Computed values

Q: What does ωB97M-V//ωB97X-D3(BJ) give for dissociative electron attachment to gas-phase FeF2(CO)3 yielding F⁻ and FeF(CO)3 (remark: not checked against measurements; far from the other functionals; a ground state's spin is unsure)?
A: The thermochemical reaction threshold ΔE(0 K) is 0.89 eV.

Task: estimate the ωB97M-V//ωB97X-D3(BJ) result for the FeF(CO)⁻ + CO⁺ ion-pair channel of gas-phase FeF(CO)2 under electron impact (remark: not checked against measurements; unsure, as CCSD(T) disagrees; a ground state's spin is unsure; spin-contaminated).
Answer: thermochemical reaction threshold ΔE(0 K) 13.69 eV

Q: What does PBE0-D3(BJ)//ωB97X-D3(BJ) give for the gas-phase dissociative ionization e⁻ + c-C4F6 → C4F5 (SMILES F[C]1C(F)=C(F)C1(F)F) + F⁺ + 2 e⁻ (parent molecule: hexafluorocyclobutene)?
A: The thermochemical reaction threshold ΔE(0 K) is 22.22 eV.

Task: estimate the PBE0-D3(BJ)//ωB97X-D3(BJ) result for the gas-phase dissociative ionization e⁻ + RhCp(OH2) → Rh(OH2)⁺ + Cp + 2 e⁻ (remark: not checked against measurements; a structure keeps a stray imaginary mode).
Answer: thermochemical reaction threshold ΔE(0 K) 9.62 eV

Q: What does PBE0-D3(BJ)//ωB97X-D3(BJ) give for the gas-phase ion-pair formation e⁻ + HfMe3 → HfMe2⁺ + CH3⁻ + e⁻ (remark: not checked against measurements)?
A: The thermochemical reaction threshold ΔE(0 K) is 9.47 eV.

Task: estimate the B2GP-PLYP-D3(BJ)//ωB97X-D3(BJ) result for the gas-phase ion-pair formation e⁻ + Ru(Me-amd)(CO) → Ru(Me-amd)⁻ + CO⁺ + e⁻ (Me-amd: N,N'-dimethylacetamidinato) (remark: not checked against measurements).
Answer: thermochemical reaction threshold ΔE(0 K) 16.31 eV

Task: estimate the B2GP-PLYP-D3(BJ)//ωB97X-D3(BJ) result for the gas-phase dissociative electron attachment e⁻ + Htriaz → CH3CHNNNHCH(CH3)2 + CH3⁻ (parent molecule: 1,3-diisopropyltriazene) (remark: not checked against measurements).
Answer: thermochemical reaction threshold ΔE(0 K) 3.02 eV

Task: estimate the ωB97M-V//ωB97X-D3(BJ) result for the dissociative attachment process e + ZnH(OH) → H + Zn(OH)⁻ in the gas phase (remark: not checked against measurements).
Answer: thermochemical reaction threshold ΔE(0 K) 1.93 eV

Q: What does B2GP-PLYP-D3(BJ)//ωB97X-D3(BJ) give for the gas-phase dissociative ionization e⁻ + Ir(C5Me5)(CO)2 → Ir(CO)2 + C5Me5⁺ + 2 e⁻ (remark: not checked against measurements)?
A: The thermochemical reaction threshold ΔE(0 K) is 11.29 eV.

Task: estimate the B2GP-PLYP-D3(BJ)//ωB97X-D3(BJ) result for dissociative electron attachment to gas-phase SiCl2I2 yielding Cl⁻ and SiClI2 (remark: not checked against measurements).
Answer: thermochemical reaction threshold ΔE(0 K) 0.82 eV

Q: What does B2GP-PLYP-D3(BJ)//ωB97X-D3(BJ) give for the gas-phase dissociative ionization e⁻ + SnH(OMe) → Sn(OMe)⁺ + H + 2 e⁻ (remark: not checked against measurements)?
A: The thermochemical reaction threshold ΔE(0 K) is 8.92 eV.

Q: What does r2SCAN-D4//ωB97X-D3(BJ) give for the gas-phase dissociative ionization e⁻ + SiH3SiH → SiH + SiH3⁺ + 2 e⁻ (remark: not checked against measurements)?
A: The thermochemical reaction threshold ΔE(0 K) is 10.82 eV.